* N occupying the oxygen site in underdense a-InGaZnO4 (ρ = 5.53 g cm⁻³), at an O site originally bonded to Zn at 1.82 Å, Ga at 1.90 Å, In at 2.21 Å, In at 2.49 Å: HSE06 hybrid DFT (remark: a learned potential made the glass; not checked against measurements, and a related check on crystals missed; a single hole may be bound too weakly; one site in one model) effective correlation energy U_eff 0.57 eV
* an O vacancy near the interface of Al2O3 on 4H-SiC(0001), 5.3 Å into the amorphous Al2O3 from interface 2, the C face, (000-1), of 4H-SiC against Al2O3, at a site bonded to 3 Al: HSE06 hybrid DFT (remark: one site in one model; not converged with the cell's size; a lower structure may be missing; this method missed its lab check) effective Hubbard correlation energy U of the defect at charge +1 -0.95 eV
* Si dangling bond with one back bond each to Ge, O and Si near the SiO2/Si0.5Ge0.5(001) interface (Si0.5Ge0.5 strained to Si), 0.7 Å into the Si0.5Ge0.5 from interface 2: HSE06 hybrid DFT (remark: one site in one model; this method failed its lab check on Si and SiC) effective Hubbard correlation energy U of the defect at charge 0 0.75 eV
* threefold-coordinated N with a dangling bond (bonded to three Ga) near the HfO2/GaN(0001) interface, 1.3 Å into the GaN from interface 2, the N face, (000-1), of GaN against HfO2: r2SCAN meta-GGA (remark: one site in one model; the defect moves or rebonds away from this site; the same calculation in HSE06 failed its lab check on Si and SiC) effective Hubbard correlation energy U of the defect at charge 0 0.23 eV
* a Si vacancy near the interface of SiO2 on the polar faces of 4H-SiC, 0.7 Å into the 4H-SiC from interface 1, the Si face, (0001), of 4H-SiC against SiO2, at a site bonded to 3 C + 1 O: TASK (remark: one site in one model; not converged with the cell's size; the same calculation in HSE06 missed its lab check) effective Hubbard correlation energy U of the defect at charge -3 0.63 eV
* H interstitial close to the Si(110)/SiO2 interface, 3.4 Å into the Si from interface 2, bonded to 2 Si at charge +1, bonded to 1 Si at charge -1: TASK (remark: one site in one model; its depth differs with its charge; the same calculation in HSE06 missed its lab check) effective Hubbard correlation energy U of the defect at charge 0 0.14 eV
* oxygen interstitial (O_i) in a-In-Ga-Zn-O with In:Ga:Zn = 2:3:1, mean over sites: HSE06 (relaxed in HSE06) (remark: a learned potential made the glass; not checked against measurements, and a related check on crystals missed) effective correlation energy U_eff -0.77 eV
* interstitial H at the interfaces of SiO2 on both polar surfaces of GaN, 2.2 Å into the GaN from interface 2, the N face, (000-1), of GaN against SiO2, bonded to 1 N at charge +1, bonded to 3 Ga at charge -1: r2SCAN meta-GGA (remark: one site in one model; the same calculation in HSE06 missed its lab check) effective Hubbard correlation energy U of the defect at charge 0 -2.53 eV
* a Si dangling bond (backed by three O) near the interface of SiO2 on Si0.75Ge0.25(001) strained to Si, 3.6 Å into the amorphous SiO2 from interface 2: r2SCAN meta-GGA (remark: one site in one model; a lower electronic state wasn't relaxed; the same calculation in HSE06 missed its lab check) effective Hubbard correlation energy U of the defect at charge 0 1.73 eV
* oxygen interstitial (O_i) in a-In-Ga-Zn-O with In:Ga:Zn = 2:1:3, at a site where it rests at charge 0 as a peroxide ion, with O bonded to Zn at 2.14 Å, In at 2.27 Å, In at 2.34 Å, and O bonded to Zn at 2.06 Å, Zn at 2.07 Å, Ga at 2.23 Å: HISS (remark: a learned potential made the glass; not checked against measurements, and a related check on crystals missed; a single hole may be bound too weakly; one site in one model; includes a lasting rearrangement of the glass) effective correlation energy U_eff -1.29 eV
* N on O's site in amorphous In-Ga oxide (In:Ga = 2:1), at an O site originally bonded to Ga at 1.86 Å, Ga at 1.94 Å, In at 2.26 Å: r2SCAN meta-GGA (remark: a learned potential made the glass; not checked against measurements, and a related check on crystals missed; a single hole may be bound too weakly; one site in one model) effective correlation energy U_eff -0.47 eV
* (O2)_i in amorphous In–Ga–Zn–O (In:Ga:Zn = 4:2:3), at a site beside a void where it rests at charge 0 as a triplet O2 molecule, with O bonded to Zn at 2.35 Å, and O bonded to Zn at 2.41 Å: r2SCAN meta-GGA (remark: a learned potential made the glass; not checked against measurements, and a related check on crystals missed; one site in one model; in a larger cell the conduction band may take its electrons) effective correlation energy U_eff 0.60 eV
* O_i defect in amorphous In-Ga oxide, cation ratio In:Ga = 1:1, at a site where it rests at charge 0 as a peroxide ion, with O bonded to Ga at 1.91 Å, In at 2.34 Å, and O bonded to In at 2.13 Å, In at 2.28 Å: HSE06 (relaxed in HSE06) (remark: a learned potential made the glass; not checked against measurements, and a related check on crystals missed; one site in one model; includes a lasting rearrangement of the glass) effective correlation energy U_eff -0.48 eV
* (O2)_i in amorphous In–Ga–Zn–O (In:Ga:Zn = 10:1:1), at a site beside a void where it rests at charge 0 as a triplet O2 molecule, with O bonded to In at 2.61 Å, and O bonded to Zn at 2.40 Å: HSE06 (relaxed in HSE06) (remark: a learned potential made the glass; not checked against measurements, and a related check on crystals missed; one site in one model) effective correlation energy U_eff 0.22 eV
* nitrogen substituting for oxygen in amorphous indium gallium oxide with In:Ga = 1:5, at an O site originally bonded to Ga at 1.87 Å, Ga at 1.91 Å, Ga at 1.92 Å: HSE06 hybrid DFT (remark: a learned potential made the glass; not checked against measurements, and a related check on crystals missed; a single hole may be bound too weakly; one site in one model) effective correlation energy U_eff 0.15 eV
* N on O's site in amorphous In-Zn oxide (In:Zn = 1:1), at an O site originally bonded to Zn at 1.86 Å, Zn at 1.88 Å, In at 2.07 Å: DD-PBE0 (remark: a learned potential made the glass; not checked against measurements, and a related check on crystals missed; a single hole may be bound too weakly; one site in one model) effective correlation energy U_eff 0.69 eV
* (O2)_i in amorphous In–Ga–Zn–O (In:Ga:Zn = 1:1:2), at a site beside a void where it rests at charge 0 as a triplet O2 molecule, with O bonded to no metal, and O bonded to Zn at 2.36 Å, Zn at 2.44 Å: HISS (remark: a learned potential made the glass; not checked against measurements, and a related check on crystals missed; one site in one model) effective correlation energy U_eff 0.04 eV
* (O2)_i in amorphous In–Ga–Zn–O (In:Ga:Zn = 2:1:1), at a site beside a void where it rests at charge 0 as a triplet O2 molecule, with O bonded to Zn at 2.43 Å, and O bonded to no metal: DD-PBE0 (remark: a learned potential made the glass; not checked against measurements, and a related check on crystals missed; one site in one model) effective correlation energy U_eff -0.72 eV
* an O vacancy near the interface of amorphous SiO2 on amorphous InGaZnO4, 1.6 Å into the amorphous SiO2 from interface 1, at a site bonded to 2 Si + 1 Zn: HSE06 hybrid DFT (remark: one site in one model; a nearby site is lower; a lower state of another sort isn't counted; this method missed its lab check) effective Hubbard correlation energy U of the defect at charge +1 -3.69 eV
* oxygen interstitial (O_i) in a-In-Ga-Zn-O with In:Ga:Zn = 1:2:1, at a site where it rests at charge 0 as a peroxide ion, with O bonded to Zn at 2.08 Å, Ga at 2.17 Å, In at 2.22 Å, and O bonded to Ga at 2.12 Å, In at 2.18 Å: HISS (remark: a learned potential made the glass; not checked against measurements, and a related check on crystals missed; a single hole may be bound too weakly; one site in one model; a lower form of another sort isn't counted) effective correlation energy U_eff -1.46 eV
* (O2)_i in amorphous In–Ga–Zn–O (In:Ga:Zn = 2:1:2), at a site beside a void where it rests at charge 0 as a triplet O2 molecule, with O bonded to In at 2.57 Å, and O bonded to no metal: HISS (remark: a learned potential made the glass; not checked against measurements, and a related check on crystals missed; one site in one model) effective correlation energy U_eff 0.51 eV
* nitrogen substituting for oxygen in amorphous gallium zinc oxide with Ga:Zn = 1:1, at an O site originally bonded to Ga at 1.79 Å, Zn at 1.90 Å, Zn at 1.95 Å: HSE06 (relaxed in HSE06) (remark: a learned potential made the glass; not checked against measurements, and a related check on crystals missed; one site in one model; includes a lasting rearrangement of the glass) effective correlation energy U_eff 0.30 eV
* near-interface N vacancy in Al2O3/GaN(0001), 3.5 Å into the GaN from interface 2, the N face, (000-1), of GaN against Al2O3, at a site bonded to 4 Ga: r2SCAN meta-GGA (remark: one site in one model; not converged with the cell's size; the same calculation in HSE06 missed its lab check) effective Hubbard correlation energy U of the defect at charge +2 -0.07 eV
* nitrogen substituting for oxygen in amorphous indium zinc oxide with In:Zn = 1:5, at an O site originally bonded to Zn at 2.02 Å, Zn at 2.04 Å, Zn at 2.05 Å, In at 2.30 Å: r2SCAN meta-GGA (remark: a learned potential made the glass; not checked against measurements, and a related check on crystals missed; a single hole may be bound too weakly; one site in one model) effective correlation energy U_eff -0.02 eV
* Si vacancy near the interface of pseudomorphic Si0.75Ge0.25 on Si(001), 2.1 Å into the Si0.75Ge0.25 from interface 1, at a site bonded to 4 Si: HISS (remark: one site in one model; a nearby site is lower; a lower state of another sort isn't counted; the same calculation in HSE06 missed its lab check) effective Hubbard correlation energy U of the defect at charge +1 0.19 eV, effective Hubbard correlation energy U of the defect at charge 0 0.64 eV, effective Hubbard correlation energy U of the defect at charge -1 0.26 eV
* H interstitial near the amorphous Al2O3/bixbyite In2O3(001) interface, 7.3 Å into the bixbyite In2O3 from interface 1, bonded to 1 O at charge +1, bonded to 2 In at charge -1: r2SCAN meta-GGA (remark: one site in one model; its depth differs with its charge; the same calculation in HSE06 missed its lab check) effective Hubbard correlation energy U of the defect at charge 0 -2.81 eV
* interstitial O near the interface of amorphous Al2O3 on amorphous InGaZnO4, 5.0 Å into the amorphous Al2O3 from interface 2, bonded to 2 Al + 1 O at charge 0, bonded to 3 Al at charge -2: HISS (remark: one site in one model; not converged with the cell's size; the same calculation in HSE06 missed its lab check) effective Hubbard correlation energy U of the defect at charge -1 -0.78 eV
* O_i in amorphous Ga2O3, at a site where it rests at charge 0 as a peroxide ion, with O bonded to Ga at 1.88 Å, Ga at 2.08 Å, and O bonded to Ga at 1.88 Å, Ga at 2.01 Å: HISS (remark: a learned potential made the glass; not checked against measurements, and a related check on crystals missed; a single hole may be bound too weakly; one site in one model; a lower form of another sort isn't counted) effective correlation energy U_eff -0.91 eV
* nitrogen substituting for oxygen in amorphous indium gallium zinc oxide (In:Ga:Zn = 4:1:1), at an O site originally bonded to Ga at 1.98 Å, Zn at 2.05 Å, In at 2.11 Å, In at 2.21 Å: DD-PBE0 (remark: a learned potential made the glass; not checked against measurements, and a related check on crystals missed; a single hole may be bound too weakly; one site in one model; may include the glass's own relaxation; includes a lasting rearrangement of the glass) effective correlation energy U_eff -0.93 eV
* (O2)_i in amorphous In–Ga–Zn–O (In:Ga:Zn = 5:1:6), at a site beside a void where it rests at charge 0 as a triplet O2 molecule, with O bonded to no metal, and O bonded to no metal: HISS (remark: a learned potential made the glass; not checked against measurements, and a related check on crystals missed; one site in one model; includes a lasting rearrangement of the glass) effective correlation energy U_eff 0.61 eV
* an O vacancy near the interface of amorphous HfO2 on amorphous In3GaZn2O8, 2.9 Å into the amorphous In3GaZn2O8 from interface 1, at a site bonded to 2 Ga + 2 In: TASK (remark: one site in one model; includes a wider rearrangement of the stack; not converged with the cell's size; a charge may be bound only by the small cell; a lower structure may be missing; the same calculation in HSE06 missed its lab check) effective Hubbard correlation energy U of the defect at charge +1 -0.87 eV
* a-ZrO2/a-Al2O3 interface with a nearby oxygen vacancy, 5.6 Å into the amorphous ZrO2 from interface 2, at a site bonded to 3 Zr: HSE06 hybrid DFT (remark: one site in one model; a nearby site is lower; a lower state of another sort isn't counted; the defect moves or rebonds away from this site; includes a wider rearrangement of the stack; not converged with the cell's size; a lower structure may be missing; this method missed its lab check) effective Hubbard correlation energy U of the defect at charge +1 0.64 eV